First-principles data

| Crystal | Space group | System | Functional | Remark | Magnetic moment [μB/atom] |
|---|---|---|---|---|---|
| VPtSe2Te2 | P-3m1 | - | r2SCAN+rVV10 | - | 0.2 |
| Fe3Ir | P4/mmm | +2.4% biaxial strain in the (001) plane | WC | - | 2.1 |
| FePt₂Rh | I4̄m2 | - | vdW-DF-cx | - | 0.9 |
| Fe₂Pt₂Ni₃ | Cmmm | -0.5% [100] uniaxial strain | BEEF-vdW | - | 1.1 |
| MgCo₂O₃ | Cmmm | - | DFT (PBEsol) | - | 0.6 |
| CaMnO2 | Pmmn | at 2 GPa | HSEsol | - | 1.2 |
| Rb₂CoF₄ | I4/mmm | -2% [110] uniaxial strain | hybrid DFT (HSE06) | - | 0.4 |
| UAuCu4 | F-43m | +2.4% uniaxial strain along [001] | DFT (PBEsol) | not the ground state; doubtful: a reported test of magnetic order or of stability may not show what is said of it | 0.2 |